Computed values

crystal, symmetry, theory, remark, Curie Weiss temperature [K]
cubic TiTaZn4, No. 216, DFT (r2SCAN), "With all its spins parallel, the crystal lies 23 meV per spin above this order in r2SCAN, which is far more than in the model. So its spins don't follow the model, and none of these values can be relied on", 135